Calculated properties

Q: What does harmonic transition-state theory on RPBE//rev-vdW-DF2 give for the reaction CH3OH* → CH3O* + H* on Ru(10-15) precovered with 1.8 (Cp) per nm² (1.69 nm² cell)?
A: The log10 of the forward rate coefficient in s⁻¹ at 200 °C is 8.7, the log10 of the forward rate coefficient in s⁻¹ at 300 °C is 9.5, the log10 of the forward rate coefficient in s⁻¹ at 400 °C is 10.0 and the base-10 logarithm of the per-site reverse rate constant in s⁻¹ at 300 °C and unit coverages is 1.5.

Task: estimate the RPBE on r2SCAN geometries result for rhenium diffusion by exchange with a vacancy in cubic NiAl (space group No. 221) (substitutional on the Ni site, paired with V_Ni) (remark: not checked against measurements).
Answer: impurity–vacancy binding energy (positive if attractive) 0.07 eV

Task: estimate the DD-PBE0 on HSE06 geometries result for Al on Hf's site next to Sc on Hf's site in HfZrO4 (space group Pc) (polar orthorhombic phase, Hf and Zr in alternate (001) planes, charge -1, spin 1/2, about C1 symmetry, nucleus: Zr with 7 O at 2.02 to 2.33 Å, 2.33 Å from the atom with the most spin) (remark: this charge is never the stable one; the isotropic part is numerically unsure by about 3 MHz; the isotropic part lacks core polarization).
Answer: a_iso(⁹¹Zr) 4.05 MHz

Task: estimate the PBEsol ΔSCF on r2SCAN geometries result for an N atom (bonded to 4 Ti at 1.99 to 2.19 Å; 3.6 Å from the defect's centre; in the electrode's outer plane) at interstitial O (2.5 Å into the monoclinic ZrO2(010) from the electrode's outer plane) in a stack of monoclinic ZrO2(010) between TiN(001) electrodes with 5.5 more O per nm² (remark: atoms' shifts narrowly missed their lab check; one small model of the interface; includes a wider rearrangement of the stack; atoms move off their sites).
Answer: N 1s core-electron binding energy (CEBE) from the Fermi level, with one-line calibration to experiment 396.41 eV, N 1s BE shift vs. the mean BE inside the defect-free electrode -0.98 eV, nitrogen 1s chemical shift excluding final-state screening, referred to the average photoemission line inside the electrode when the defect is not present -0.87 eV and screening contribution to the N 1s binding-energy shift, referenced to the average inside the electrode of the defect-free stack -0.11 eV

Task: estimate the harmonic transition-state theory on r2SCAN+rVV10//rev-vdW-DF2 result for the reaction Ti(NH3)CpCl2* → Ti(NH3)CpCl* + Cl* on N/Ti-terminated TiN(100) (remark: the same calculation in rev-vdW-DF2 missed its lab check on barriers).
Answer: log10 of the forward rate coefficient in s⁻¹ at 200 °C 11.9, log10 of the forward rate coefficient in s⁻¹ at 300 °C 12.0 and log10 of the forward rate coefficient in s⁻¹ at 400 °C 12.1

Q: What does r2SCAN on HSE06 geometries give for O_C-Ge_C in cubic diamond (C) (charge +1, spin 1/2, about Cs symmetry, nucleus: C with 4 C at 1.48 to 1.55 Å, 1.48 Å from the atom with the most spin, mean of 2 alike)?
A: The net spin within the atom's Voronoi cell is -0.004 electrons.

Task: estimate the result of a mean-field microkinetic model on rev-vdW-DF2 (worse than guessing on published processes) for thermal ALD of W on W(110) from WH2Cp2, then O2, then NH3 (doses: 10 Pa for 2 s then 100 Pa for 10 s then 100 Pa for 10 s, with 5 s purges) (remark: this model missed its lab check; the precursor already loosens a ligand as it lands; the model has no sink for the precursor's carbon, so any that stays limits growth; saturation is unsure, as dense layers rebuild the surface; self-limited growth).
Answer: net number of W atoms deposited per unit area per cycle at 300 °C 1.8 atoms/nm² and net number of W atoms deposited per unit area per cycle at 400 °C 1.8 atoms/nm²

Task: estimate the HSE06 on r2SCAN+rVV10 geometries result for zinc blende AlN with Sr on 12.5% of the cation sites and Zr on 12.5% of the cation sites (stress-free, one quasi-random Al36Sr6Zr6N48 cell) (remark: not checked against measurements).
Answer: relative energy (wurtzite phase = 0) 80.8 meV per formula unit

Q: What does r2SCAN give for a single F atom inserted into amorphous Ru37Ta37N26 (in one cell, at the most stable site, with nearby atoms Ta 2.21, Ta 2.22, N 2.53, Ta 2.55 Å away, without zero-point energy) (remark: not checked against measurements; a learned potential made the glass)?
A: The solution energy E_sol at the lowest-energy site (per atom, referenced to F2 gas) is -4.26 eV.

Task: estimate the LAK on r2SCAN geometries result for an In atom (bonded to 6 O; 3.39 Å from the defect) at an O vacancy (charge +2; the missing O was bonded to 2 In and 2 Zn; nearest metals In at 2.1 Å, Zn at 2.2 Å, In at 2.6 Å, Zn at 2.8 Å and In at 3.4 Å) in amorphous InGaZnO_x (In/Ga/Zn molar ratio 5/1/3) (remark: such values missed their lab check, which had only other elements; a learned potential made the glass).
Answer: ¹¹⁵In NMR quadrupolar coupling parameter C_Q -183 MHz

Task: estimate the r2SCAN+rVV10//rev-vdW-DF2 result for Al(C2H5)2(dmap) adsorbed on Al/Cu-terminated η2-CuAl(001) (axes b < c < a) (dmap: 1-dimethylamino-2-propoxide) (remark: the same calculation in rev-vdW-DF2 missed its lab check).
Answer: E_ads (negative if bound) -2.37 eV and E_form (ref. Al(s), CH4(g), H2O(g), NH3(g), H2(g)) 4.20 eV

Task: estimate the rev-vdW-DF2 result for the reaction H2O2* → 2 OH* on Rh(111) precovered with 2.5 Me-amd per nm² (1.57 nm² cell, Me-amd: N,N'-dimethylacetamidinate) (remark: not checked against measurements).
Answer: surface reaction energy ΔE, each adsorbate in its own cell -2.71 eV

Q: What does r2SCAN give for nickel diffusion by exchange with a vacancy in orthorhombic ZrSi2 (space group No. 63) (on Zr's site, paired with a Zr vacancy, axes c < a < b) (remark: not checked against measurements)?
A: The impurity–vacancy binding energy (positive if attractive) is 0.59 eV.

Task: estimate the RPBE-D3//r2SCAN+rVV10 result for Sn(NMe2)4 adsorbed on a free monolayer of WS2 (molecular adsorption, coverage 0.72 nm⁻²) (remark: not checked against measurements).
Answer: adsorption energy E_ads (negative = exothermic) -0.84 eV

Task: estimate the r2SCAN result for Ti-doped polar orthorhombic ZrO2 (Pca2₁) with Ti on 12.5% of cation sites ((111) film, -2% biaxial strain, one Zr28Ti4O64 SQS, lowest-barrier unconstrained switching path found, 32 f.u.) (remark: not checked against measurements).
Answer: activation barrier for ferroelectric switching 19.9 meV per formula unit

Q: What does LAK on r2SCAN geometries give for an O atom (bonded to 3 In and 1 Zn; to 4 In and 1 Zn without the defect; 3.41 Å from the defect) at interstitial H (charge -1; as a hydroxyl; nearest metals In at 2.6 Å, In at 2.7 Å, In at 2.7 Å, In at 3.0 Å and In at 3.1 Å) in amorphous In-Zn oxide (In:Zn = 5:1) (remark: such values missed their lab check; a learned potential made the glass; it may ionize in a larger cell; metals trap two of the electrons, and in HSE06 such forms are almost never as stable as charge +1; includes a lasting rearrangement of the glass)?
A: The C_Q(¹⁷O) is 3.10 MHz.